DFT results

We ran r2SCAN, of the electrons alone on BaAg2Se2 in P-3m1, trigonal and found that its birefringence Δn is 0.046 and its refractive index is 2.690.
When K2MoSe4 in P21/m, monoclinic is calculated with r2SCAN, of the electrons alone, at long wavelengths, the birefringence Δn is 0.246 and the refractive index is 2.292.
When Rb2Ti6O13 in C2/m, monoclinic is calculated with HSE06, of the electrons alone, at long wavelengths, the birefringence Δn is 0.188 and the refractive index is 2.094.
When RbAu3Se2 in P-3m1, trigonal is calculated with r2SCAN, of the electrons alone, at long wavelengths, the birefringence Δn is 0.391.
We ran r2SCAN, of the electrons alone on LuOI in Pmmn, orthorhombic and found that its birefringence Δn is 0.236 and its refractive index is 1.983.
We ran r2SCAN, of the electrons alone, at long wavelengths on RbSn2Br5 in I4/mcm, tetragonal and found that its birefringence Δn is 0.294 and its refractive index is 2.156.
When CsKPtP2 in Cmcm is calculated with r2SCAN, of the electrons alone, at long wavelengths, the birefringence Δn is 0.960 and the refractive index is 2.679.
We ran r2SCAN, of the electrons alone, at long wavelengths on ZnAl2SiP4 in P2221, orthorhombic and found that its birefringence Δn is 0.035 and its refractive index is 2.878.
We ran r2SCAN, of the electrons alone, at long wavelengths on Hf2ClF7 in Pm and found that its birefringence Δn is 0.105 and its refractive index is 1.571.
We ran r2SCAN, of the electrons alone, at long wavelengths on LiPO3 in P64, hexagonal and found that its birefringence Δn is 0.025 and its refractive index is 1.338.
When KBiS2 in R-3m is calculated with r2SCAN, of the electrons alone, the birefringence Δn is 0.754 and the refractive index is 2.633.
When Sb2TeS2 in P21/c, monoclinic is calculated with r2SCAN, of the electrons alone, at long wavelengths, the birefringence Δn is 0.838 and the refractive index is 3.308.
When RaHfS3 in P63/mmc, hexagonal is calculated with r2SCAN, of the electrons alone, at long wavelengths, the birefringence Δn is 0.386 and the refractive index is 2.696.
We ran HSE06, of the electrons alone, at long wavelengths on K2TiO3 in Cmcm, orthorhombic and found that its birefringence Δn is 0.154 and its refractive index is 1.718.
When CsPdTlAs2 in Cmcm, orthorhombic is calculated with r2SCAN, of the electrons alone, at long wavelengths, the birefringence Δn is 1.097 and the refractive index is 3.943.
When SnS2O6F2 in P21/c, monoclinic is calculated with r2SCAN, of the electrons alone, at long wavelengths, the birefringence Δn is 0.067 and the refractive index is 1.661.